Within r²SCAN-L, AlScN2 (C2/m) (+3% equibiaxial strain in (100)) is found to have an energy relative to the unstrained cell of 27.39 meV/atom and a mean in-plane stress, positive in tension of 14.47 GPa.
Ir3Ga2Al (P4/mmm) (+1.5% (001) biaxial strain, out-of-plane dimension fixed) was studied in SevenNet-0 (machine-learned potential), where its energy relative to the unstrained cell equals 8.463 meV/atom and its mean in-plane stress, positive in tension equals 6.115 GPa.
β-beryllium oxide (ε = +2% along [110], all other strain components zero) was studied in PBEsol, where its energy relative to the unstrained cell equals 3.281 meV/atom and its uniaxial stress, positive in tension equals 7.294 GPa.
3R-molybdenum diselenide (R3m) (uniaxial strain ε = +1.5% along [11-20]) was studied in r²SCAN+D3(BJ), where its energy relative to the unstrained cell equals 2.243 meV/atom and its uniaxial stress, positive in tension equals 2.410 GPa.